1. SrTiO₃ (strontium titanate) in I4/m, tetragonal: LAK theoretical minimum direct energy gap 3.301 eV [measured: SrTiO3 (cubic perovskite, Pm-3m): smallest direct gap = 3.75 eV (Γ-Γ)]
2. calcium iridium aluminum oxide CaIrAlO₆ in P3̄1c, trigonal, same cell size and shape as BaIrAlO₆: PBEsol0 (remark: doubtful) theoretical minimum direct energy gap 0.736 eV
3. alpha-boron in R3̄m, rhombohedral: HSE06 theoretical minimum direct energy gap 2.430 eV, directional harmonic mean hole mass ⟨1/mh*⟩⁻¹ 0.270 m_0 [measured: B (amorphous): smallest direct gap = 2.08 eV (298 K, onset of direct absorption, tentative assignment, 0.37 um film, optical absorption); B (β-rhombohedral, R-3m): hole mass = 1.8 m_e]
4. GeO2 in I4/m: HSE06 theoretical minimum direct energy gap 4.920 eV [measured: GeO2 (rutile, P42/mnm): band gap = 4.6 eV]